Experimentally, AgInS2 (chalcopyrite, I-42d) has a band gap of 1.9 eV (direct, at unspecified low temperature, electroreflectance).
Task: estimate the vdW-DF result for AgInS2 (P-4m2).
Answer: calculated band gap 0.24 eV

Task: estimate the PBEsol+DMFT result for trigonal Cr<sub>6</sub>S (P-31m).
Answer: largest lasting moment of a d shell in the paramagnet 0.507 μB, largest instantaneous moment of a d shell 2.154 μB and mass enhancement of the quasiparticles 1.619

Task: estimate the DFT-r2SCAN result for rhombohedral In<sub>2</sub>Sc<sub>2</sub>S (R-3m).
Answer: energy of formation -1.05 eV per atom

Task: estimate the DFT-r2SCAN result for tetragonal HgPdYGe<sub>2</sub> (I-4m2).
Answer: volume 19.7 Å³ per atom